First-principles data

Within r2SCAN, W2LuNaO8 (I-4, tetragonal) is found to have a calculated E_g of 4.17 eV.
Within r2SCAN+rVV10, NbTl3Te4 (I-43m, cubic) is found to have a wavenumber of the lowest optical phonon at the Γ point of 24 cm-1 and a maximum zone-center phonon frequency with LO-TO splitting of 265 cm-1.
Within r2SCAN, YB6 (Pm-3m, cubic) is found to have a crystal density of 3.73 g cm⁻³, a formation energy ΔE_cp relative to the most competing phases of 15 meV atom⁻¹ and a DOS at E_F of 0.11 per eV per atom. In experiments on it, the density is 3.72 g/cm³ (cubic, theoretical density).
Within r2SCAN, Pb2CdCa (P4/mmm, tetragonal) is found to have a fraction of incident solar radiation absorbed by a flat surface of 21 %, a plasmonic quality factor −ε_1/ε_2 at 633 nm of 1.49, a 633 nm reflectivity of 79 %, a light transmittance τ_v of a layer of thickness 10 nm under daylight illumination of 30 % and a ΔR between polarizations at 633 nm of 6 points.